Calculated properties

c-elemental silicon, C_i-B_Si pair, charge 0, spin 1/2, about C2v symmetry, nucleus: Si with 4 Si at 2.35 to 2.36 Å, 5.41 Å from the atom with the most spin, mean of 4 alike; PBEsol on HSE06 geometries; net spin on the atom (in its Voronoi cell): 0.011 electrons